Within r2SCAN, MgWO4 [P-1] is found to have a shear modulus of 17 GPa and a Young's modulus of 38 GPa.
Within r2SCAN+rVV10, Pb2HfSnO6 [R3, rhombohedral] is found to have a shear modulus of 28 GPa and a Young's modulus of 70 GPa.
Within r2SCAN+rVV10, GaIrSe3 [C2/m, monoclinic] is found to have a shear modulus of 43 GPa and a Young's modulus of 112 GPa.
Within r2SCAN+rVV10, WMoS4 [P-6m2, hexagonal] is found to have a shear modulus of 41 GPa and a Young's modulus of 100 GPa.
Zn4SeS3 [P63mc, hexagonal] was studied in r2SCAN, where its shear modulus equals 34 GPa and its Young's modulus equals 88 GPa.
WMoO3 [R3c, rhombohedral] was studied in r2SCAN+U, where its shear modulus equals 44 GPa and its Young's modulus equals 122 GPa.
Within LDA, ThIrSn [P-62m, hexagonal] is found to have a shear modulus of 65 GPa and a Young's modulus of 170 GPa.
Within r2SCAN+rVV10, SrBi3 [Pm-3m, cubic] is found to have a shear modulus of 14 GPa and a Young's modulus of 39 GPa.
Within r2SCAN, AuHgIn [R-3m, rhombohedral] is found to have a shear modulus of 10 GPa and a Young's modulus of 28 GPa.
Within r2SCAN, SrTe [P63/mmc, hexagonal] is found to have a shear modulus of 21 GPa and a Young's modulus of 53 GPa.
Within r2SCAN+rVV10, LiMgIn3P4 [I222, orthorhombic] is found to have a shear modulus of 35 GPa and a Young's modulus of 89 GPa.
vacancy-ordered double perovskite Cs2PtI6 was studied in r2SCAN+rVV10, where its shear modulus equals 8 GPa and its Young's modulus equals 20 GPa.